Calculated properties

Task: estimate the r²SCAN result for the 197Au Mössbauer spectrum of Sr3Ca2Au [Immm].
Answer: quadrupole splitting ΔEQ of Au 0.57 mm/s, gold electric field gradient (Vzz) 5.16 ×10²¹ V/m² and electric field gradient asymmetry η at the gold nucleus 0.45

Q: What does r2SCAN shifted to the HSE06 gap + spin-orbit coupling give for K2PbHfTe4 [P2/m, no. 10]?
A: The α at 589 nm (direct transitions only) is 25 per μm.

Q: What does r2SCAN + spin-orbit coupling give for Co2FeSe4 [C2/m, no. 12]?
A: The orbital magnetic moment of cobalt with spins along [0.01 0 1] is 0.016 μB, the orbital magnetic moment of iron with spins along [0.01 0 1] is 0.068 μB, the orbital moment μL of Co for b-axis magnetisation is 0.023 μB and the orbital moment μL of Fe for b-axis magnetisation is 0.056 μB.

Task: estimate the r2SCAN+rVV10 result for Sr8NiZn2 [C2/m, no. 12].
Answer: nickel electric field gradient (Vzz) -1.72 ×10²¹ V/m², electric field gradient asymmetry η at the nickel nucleus 0.03, Ni quadrupolar coupling constant CQ (absolute value) 6.75 MHz, highest zero-field quadrupole resonance frequency of the Ni nuclei 3.37 MHz, zinc electric field gradient (Vzz) -3.46 ×10²¹ V/m² and electric field gradient asymmetry η at the zinc nucleus 0.71

Q: What does r²SCAN give for LaPtAgAl5 [Imm2]?
A: The electric field gradient asymmetry η at the silver nucleus is 0.21.

Task: estimate the r2SCAN shifted to the HSE06 gap + spin-orbit coupling result for YBiOSe2 [P4/nmm].
Answer: refractive index at 589 nm 2.80

Q: What does r²SCAN give for LaMgAu2Al2 [P-3m1, no. 164]?
A: The gold electric field gradient (Vzz) is 13.7 ×10²¹ V/m², the electric field gradient asymmetry η at the gold nucleus is 0.00, the Au quadrupolar coupling constant CQ (absolute value) is 182 MHz and the highest zero-field quadrupole resonance frequency of the Au nuclei is 90.8 MHz.

Task: estimate the r2SCAN with HSE06 band edges result for interstitial Mg (Mg_i) in Sr2MgH6 [P-3m1, no. 164] (atomic chemical potentials pinned by the products of host decomposition) (remark: further charges may be stable).
Answer: defect formation energy at the valence band maximum (q = +1) -0.45 eV and defect formation energy at the valence band maximum (q = 0) 3.25 eV

Task: estimate the r2SCAN shifted to the HSE06 gap result for Na3PuV2S6 [C2/m].
Answer: α at 589 nm (direct transitions only) 37 per μm

Q: What does r2SCAN+rVV10 give for BaOsO4Br [C2/m]?
A: The Os quadrupolar coupling constant CQ (absolute value) is 443 MHz and the highest zero-field quadrupole resonance frequency of the Os nuclei is 223 MHz.

Q: What does r2SCAN+rVV10 give for Os2NBr8 [C2/m, no. 12]?
A: The osmium electric field gradient (Vzz) is -11.2 ×10²¹ V/m², the electric field gradient asymmetry η at the osmium nucleus is 0.51, the Os quadrupolar coupling constant CQ (absolute value) is 233 MHz and the highest zero-field quadrupole resonance frequency of the Os nuclei is 122 MHz.

Q: What does HSE06 + spin-orbit coupling give for conduction electrons in Hf2N2S [Immm, no. 71]?
A: The absolute Seebeck coefficient S(T = 300 K) at doping level N = 1e+18 cm⁻³ is -530 μV/K, the absolute Seebeck coefficient S(T = 300 K) at doping level N = 1e+19 cm⁻³ is -335 μV/K, the absolute Seebeck coefficient S(T = 300 K) at doping level N = 1e+20 cm⁻³ is -161 μV/K and the absolute Seebeck coefficient S(T = 300 K) at doping level N = 1e+21 cm⁻³ is -68 μV/K.

Q: What does HSE06 + spin-orbit coupling give for InGa3N4 [P3m1]?
A: The intrinsic carrier concentration at 900 K is 4.5e+14 cm⁻³.

Q: What does r²SCAN give for Ca2MgIr2 [Immm]?
A: The iridium electric field gradient (Vzz) is -18.0 ×10²¹ V/m², the electric field gradient asymmetry η at the iridium nucleus is 0.69, the Ir quadrupolar coupling constant CQ (absolute value) is 355 MHz and the highest zero-field quadrupole resonance frequency of the Ir nuclei is 191 MHz.

Q: What does r2SCAN with HSE06 band edges give for a missing N atom (Va_N) in Zn2VN3 [Cmc2_1, no. 36] (8b (0.15, 0.18, 0.39))?
A: The number of singly occupied orbitals in the -1 charge state is 2.

Q: What does r²SCAN give for Cu2CdGeTeS3 [Cm, no. 8]?
A: The rms atomic displacement of copper per Cartesian direction at 0 K is 0.054 Å, the rms atomic displacement of cadmium per Cartesian direction at 0 K is 0.046 Å, the rms atomic displacement of germanium per Cartesian direction at 0 K is 0.041 Å, the rms atomic displacement of tellurium per Cartesian direction at 0 K is 0.039 Å and the rms atomic displacement of sulfur per Cartesian direction at 0 K is 0.051 Å.

Q: What does r2SCAN with HSE06 band edges give for interstitial Zn (Zn_i) in MgZnO2 [Pmc2_1, no. 26] (remark: further charges may be stable)?
A: The number of singly occupied orbitals in the +2 charge state is 0.00, the number of singly occupied orbitals in the +1 charge state is 1 and the number of singly occupied orbitals in the 0 charge state is 0.00.

Task: estimate the HSE06 + spin-orbit coupling result for CdO [R3m].
Answer: undoped electrical conductivity over relaxation time at 600 K 0.00025 ×10¹⁸ per Ω m s and undoped electrical conductivity over relaxation time at 900 K 0.014 ×10¹⁸ per Ω m s

Task: estimate the r²SCAN result for the 197Au Mössbauer spectrum of PtCu5Au2 [I4/mmm].
Answer: quadrupole splitting ΔEQ of Au 1.04 mm/s, gold electric field gradient (Vzz) 9.85 ×10²¹ V/m² and electric field gradient asymmetry η at the gold nucleus 0.00

Q: What does r²SCAN give for Zr2Co2Ir [Immm, no. 71]?
A: The electric field gradient asymmetry η at the cobalt nucleus is 0.41.

Task: estimate the r²SCAN result for Ba5Si2Sb [I4/mcm, no. 140].
Answer: NN Si–Si separation 2.53 Å, nearest-neighbour Ba–Si distance 3.39 Å and nearest-neighbour Ba–Sb distance 3.70 Å

Task: estimate the r2SCAN + spin-orbit coupling result for CuAl3As2Se2 [P-4m2, no. 115] (remark: The undoped crystal's own electrons and holes change the coefficient by 10 μV/K or more up to 10¹⁸ per cm³ at 900 K, and the second set's often at heavier doping and lower temperature too. Those values hang on the gap, and on giving electrons and holes the same relaxation time. r2SCAN usually makes a gap too narrow. HSE06 gives these bands a gap of 1.97 eV).
Answer: undoped electrical conductivity over relaxation time at 600 K 2.1e-05 ×10¹⁸ per Ω m s

Task: estimate the r²SCAN result for Co7Ni2Ir [C2/m, no. 12].
Answer: Ir quadrupolar coupling constant CQ (absolute value) 182 MHz and highest zero-field quadrupole resonance frequency of the Ir nuclei 93.7 MHz

Task: estimate the r2SCAN + spin-orbit coupling result for In5S5Br [Pmn2_1, no. 31].
Answer: intrinsic carrier concentration at 600 K 2e+14 cm⁻³